DFT results

compound	symmetry	case	functional	remark	result
LaCu2Si2	I4/mmm, tetragonal	monocrystalline with (100) top facet, current flow in the plane of that facet and normal to [010], zero surface specularity	r2SCAN + a Boltzmann size-effect model	not checked against measurements; its bulk resistivity comes from a calculation that missed its lab check	ρ_film (5 nm, 295 K) 24.7 uOhm cm; ρ_film (10 nm, 295 K) 18.6 uOhm cm; ρ_film (20 nm, 295 K) 15.3 uOhm cm
3C-SiC	F-43m	Br on C's site, charge +3	PBEsol (partly with r2SCAN force constants) + T-matrix	not checked against measurements; the defect's scattering is probably a little low; a charged defect's resonance can depend on the cell's size; from a small supercell, whose images affect the defect strongly	lowest phonon resonance frequency (sharp or broad resonance) in the scattering phase shifts 4.7 THz
interstitial iron near the interface between Si4O5N2 and Si(001)	-	0.2 Å into the Si from interface 2, bonded to 1 N + 4 Si at charge +2, bonded to 1 N + 5 Si at charge -1, Fermi level at the VBM of Si, against bcc Fe	r²SCAN	one site in one model; not checked against measurements	defect formation energy in charge state +1 1.95 eV; defect formation energy in charge state 0 2.57 eV
In-Ga-Zn oxide (amorphous, 1:2:1 metal atomic ratio)	-	O atom (bonded to 3 Ga; 3.79 Å from the defect) at interstitial H (charge -1; as a hydroxyl; nearest metals Zn at 2.3 Å, Zn at 2.4 Å, Ga at 2.6 Å, Zn at 2.8 Å and Ga at 3.1 Å)	LAK on r2SCAN geometries	such values missed their lab check; a learned potential made the glass; metals trap two of the electrons, and in HSE06 such forms are almost never as stable as charge +1	¹⁷O quadrupolar coupling constant C_Q 4.15 MHz
amorphous La2O3 network	-	reaction La-O + HBr → La-Br + H-O of one molecule with one La-O bond, at one 2.36 Å La–O bond chosen for a low-energy product, with the attacked La bonded to 6 O and the leaving O bonded to 3 La at 105° and 114° to the bond, in the product	r2SCAN+rVV10	a learned potential made the glass; other bonds change too; the molecule falls apart with no barrier; the attacked bond doesn't fully break	separation between the La under attack and the departing O 2.55 Å; internuclear distance r between the attacked lanthanum and the bromine of the attacking molecule 3.24 Å; r(Br_mol···H_transferred) 3.34 Å; interatomic distance between the departing O and the migrating H 1.01 Å
amorphous ternary oxide containing indium and gallium in a mole ratio of 3 to 1	-	O atom (bonded to 4 In; to 3 In without the defect; 3.99 Å from the defect) at interstitial H (charge -1; as a hydroxyl; nearest metals In at 2.5 Å, In at 2.6 Å, In at 2.8 Å, In at 3.0 Å and In at 3.3 Å)	r²SCAN	such values missed their lab check; a learned potential made the glass; it may ionize in a larger cell; metals trap two of the electrons, and in HSE06 such forms are almost never as stable as charge +1	¹⁷O quadrupolar coupling constant C_Q -2.49 MHz; quadrupole asymmetry parameter η 0.60
bare TiN(100) surface	-	ordered monolayer of the phosphonic acid C6H2F5O3P (R-PO(OH)2 → RPO3H* + ½ H2, R = pentafluorophenyl), 2-molecule cell, 3.74 molecules/nm²	BEEF-vdW on rev-vdW-DF2 geometries	this kind of calculation missed its lab check; such changes were mostly too negative	WF shift vs. uncoated substrate 1.88 eV
Si	Fd-3m, cubic	interstitial Ru in the core of the full 60° dislocation, Burgers vector 1/2⟨110⟩, line along ⟨110⟩, glide plane (111), core structure: glide set, with a 5/7 ring and its core atoms paired along the line, one defect per 15.4 Å of line	HSE06 on r2SCAN geometries	the same calculation in r2SCAN missed its lab check	Eb to the dislocation (q = 0, Eb > 0 attractive) 0.98 eV
amorphous ternary oxide containing indium and zinc in a mole ratio of 5 to 1	-	O atom (neighbours In at 2.13 Å (which has 5 O), In at 2.21 Å (5 O), In at 2.22 Å (6 O), In at 2.23 Å (6 O)), melt-quench model no. 7, without defects	HSE06 ΔSCF on r2SCAN geometries	not checked against measurements; a learned potential made the glass	O 1s binding energy relative to the average for oxygen in the defect-free film -0.05 eV
gas-phase ligand exchange Ir(acac)(cod) + Al(CH3)2Cl → Ir(cod)Cl + Al(acac)(CH3)2	-	acac: acetylacetonate, cod: 1,5-cyclooctadiene	ωB97M-V//ωB97X-D3(BJ)	not checked against measurements; one step's saddle wasn't found in DFT	enthalpy of the singlet transition state for step 2 of 2 relative to the separated reactants at 298 K -85.3 kJ/mol
reaction Rh(MeCp)(chd)* → Rh(chd)* + (MeCp)* on Rh(211) precovered with 7.9 O per nm²	-	1.78 nm² cell, chd: 1,3-cyclohexadiene	rev-vdW-DF2	this method missed its lab check on clean surfaces' barriers; the layer rearranges into a higher form than its reference, and a lower one may exist; an adsorbate's ring lies on the surface, and has nearly left its metal	transition-state energy relative to the adsorbed reactant 0.29 eV
Cd-doped wurtzite ZnO with Cd on 25% of cation sites	-	uniform switching path through layered-hexagonal, (0001) film, ε_biax = 0%, one quasirandom Zn36Cd12O48 cell	PBEsol	the same calculation in r2SCAN+rVV10 missed its lab check; real films switch at far lower fields	ideal coercive field from the steepest point of the switching energy profile, forward 27.9 MV/cm; intrinsic coercive field from the maximum slope of the switching path, backward 26.8 MV/cm